Calculated properties

[ΔSCF with r²SCAN] C_B(-1,-2) C_B(-2,-1) C_N(-1,-2) C_N(-1,-3) defect in hBN under (+1, +1)% strain: triplet excitation energy = 1.21 eV